{"formula": "3rd TS for Ge-O cleavage with HF2⁻(aq) as the etching species and the Ge(OH)2F-OGe(OH)3 cluster standing in for GeO2", "case": "3 further explicit waters, etchant at 1 mol/L, associative path; at this point: H transfer", "xc": "B3LYP-D4/C-PCM", "Ge-O bond distance (bond to the leaving group) [angstrom]": 1.956, "modulus of the imaginary frequency ωi [cm^-1]": 481}
{"formula": "glassy Hf2Si2O5N2", "case": "reaction Si-O + HF → Si-F + H-O of one molecule with one Si-O bond, site selected for a low-energy activated complex, Si–O distance 1.62 Å, first shell of 3 O and 1 N for the attacked Si and 2 Si for the leaving O, Si–O–Si = 132°", "xc": "r²SCAN+rVV10", "remark": "a learned potential made the glass", "theoretical electronic gap of the cell at k = 0 before the gas molecule enters [eV]": 3.14}
{"formula": "free pair of neutral chromium and rhenium atoms", "case": "lowest unrestricted SCF solution located", "xc": "scalar-relativistic Hartree-Fock", "remark": "unlike r2SCAN's", "N↑ − N↓ at 0.4 Å separation": 3}
{"formula": "α-cristobalite SiO2(101) with 4.9 single silanols per nm²", "case": "Ru atom (in a molecule with no bond to the surface; bonded to 10 C) of intact adsorbed (2,4-dimethylpentadienyl)(ethylcyclopentadienyl)ruthenium, coverage 0.61 per nm²", "xc": "r²SCAN ΔSCF on r²SCAN+rVV10 geometries", "remark": "its lab check passed, but had no case like this; its calibration, in a metal, may not carry over; less sure for a transition metal in a compound", "ruthenium 3d5/2 ionisation energy referred to the adsorbate-free surface's vacuum level after calibration against a single measured line [eV]": 285.99}